(100) SrAgIn2Sn surface (I4mm), 4.6 Å slab; BEEF-vdW; calculated band gap Eg 0.0 eV
(11-20) YHfP2 surface (R-3m), 7.6 Å slab; HSE06; calculated band gap Eg 0.0 eV